First-principles data

gaseous GeF2(OH)2, name: difluorodihydroxygermane by G0W0@ωB97X-D3(BJ)//ωB97X-D3(BJ) (remark: not checked against measurements) -> ionization energy of occupied level 9, counted from the highest, degenerate levels grouped 20.7 eV, ionization energy of occupied level 10, counted from the highest, degenerate levels grouped 32.4 eV, ionization energy of occupied level 11, counted from the highest, degenerate levels grouped 37.1 eV
gaseous Ge(NCO)4, name: tetrakis(isocyanato)germane by G0W0@ωB97X-D3(BJ)//ωB97X-D3(BJ) (remark: not checked against measurements) -> ionization energy of occupied level 9, counted from the highest, degenerate levels grouped 22.7 eV, ionization energy of occupied level 10, counted from the highest, degenerate levels grouped 29.6 eV, ionization energy of occupied level 11, counted from the highest, degenerate levels grouped 30.1 eV, ionization energy of occupied level 12, counted from the highest, degenerate levels grouped 34.8 eV